Simulation summary

Formula; Functional; Result
tetragonal CuInS₂(110) covered by hexagonal CrSi₂(101̄0); r²SCAN+rVV10; minimum interfacial distance 2.14 angstrom
orthorhombic V₂MoO₈(010) covered by cubic ThN(110); r²SCAN+rVV10; "minimum interfacial distance 2.19 angstrom; dipole-induced potential shift at the interface -3.02 eV"
monoclinic In₂Ge₂O₇(110) covered by cubic Pd₃Sn(111); r²SCAN+rVV10; "minimum interfacial distance 2.14 angstrom; dipole-induced potential shift at the interface -0.620 eV"
I4/mmm TiAl3(101) on Pbam Ca2SnO4(010); r²SCAN+rVV10; "minimum interfacial distance 1.76 angstrom; dipole-induced potential shift at the interface 0.560 eV"